Computed values

With DFT-PBE, we obtain for Au2PbPBi (Amm2) a density of states N(E) averaged over approximately E_F ± 0.2 eV of 0.429 states/eV per atom.
With DFT (LDA), we obtain for Nb3Ga2 (P4/mbm) (at the lattice parameters of Zr3Ga2) a density of states N(E) averaged over approximately E_F ± 0.2 eV of 0.490 states/eV per atom.